Simulation summary

Task: estimate the LDA result for the Mn2NbZr(110) surface (P4/mmm) (4.3 Å slab).
Answer: near-Fermi-level density of states (DOS, window half-width ≈ 0.2 eV) 1.318 states/eV per atom, spin polarization P close to the Fermi level -38.98 % and highest spin magnetic moment among all atomic sites 1.666 μ_B

Q: What does PBEsol give for the (001) surface of IrIn2O6 (P42/mnm) (19.7 Å film)?
A: The near-Fermi-level density of states (DOS, window half-width ≈ 0.2 eV) is 0.591 states/eV per atom, the spin polarization P close to the Fermi level is 6.42 % and the highest spin magnetic moment among all atomic sites is 0.109 μ_B.

Task: estimate the HSE06 result for the Zr3Fe2Si4(010) surface (C2/m) (7.8 Å slab).
Answer: near-Fermi-level density of states (DOS, window half-width ≈ 0.2 eV) 0.322 states/eV per atom, spin polarization P close to the Fermi level -14.16 % and highest spin magnetic moment among all atomic sites 2.930 μ_B

Task: estimate the r²SCAN result for the Ti3HfC2N2(110) surface (P4mm) (4.4 Å slab).
Answer: near-Fermi-level density of states (DOS, window half-width ≈ 0.2 eV) 0.339 states/eV per atom

Task: estimate the LDA result for the (101) surface of SrFe2P2 (I4/mmm) (3.6 Å film).
Answer: near-Fermi-level density of states (DOS, window half-width ≈ 0.2 eV) 0.891 states/eV per atom, spin polarization P close to the Fermi level -71.38 % and highest spin magnetic moment among all atomic sites 1.697 μ_B

Q: What does PBEsol give for the ZnCa(101) surface (Pm-3m) (10.2 Å slab)?
A: The near-Fermi-level density of states (DOS, window half-width ≈ 0.2 eV) is 0.832 states/eV per atom.

Q: What does HSE12 give for a (010) film of Au6Ag5Sn (about 9 Å thick ({11-20} on the underlying hexagonal axes))?
A: The near-Fermi-level density of states (DOS, window half-width ≈ 0.2 eV) is 0.243 states/eV per atom.

Q: What does HSE06 give for the VTaB3(001) surface (Cmcm) (6.1 Å slab)?
A: The near-Fermi-level density of states (DOS, window half-width ≈ 0.2 eV) is 0.200 states/eV per atom.

Task: estimate the LDA result for the Ag6Sr2Ba(10-10) surface (P6/mmm) (14.2 Å slab) (remark: doubtful).
Answer: near-Fermi-level density of states (DOS, window half-width ≈ 0.2 eV) 0.339 states/eV per atom

Q: What does r²SCAN give for the monoclinic Bi2Rh(001) surface (12.3 Å slab)?
A: The near-Fermi-level density of states (DOS, window half-width ≈ 0.2 eV) is 0.487 states/eV per atom.

Task: estimate the r²SCAN result for the Pd2HfP2(11-20) surface (P-3m1) (5.8 Å slab).
Answer: near-Fermi-level density of states (DOS, window half-width ≈ 0.2 eV) 0.469 states/eV per atom

Q: What does SCAN+rVV10 give for the PdSr2(100) surface (I4/mcm) (3.7 Å slab)?
A: The near-Fermi-level density of states (DOS, window half-width ≈ 0.2 eV) is 0.537 states/eV per atom.